| Formula | Case | Method | Remark | Segregation energy from its most stable site in bulk Mo (negative if bound) [eV] |
|---|---|---|---|---|
| C interstitial at the asymmetric Σ75 (3 -4 0)/(2 -11 10) grain boundary in bcc Mo (52.2°) | number 2 of 140 candidate sites, most stable first, ranked by a machine-learned force field, solute areal density 0.67 nm⁻² | RPBE | not checked against measurements | -1.99 |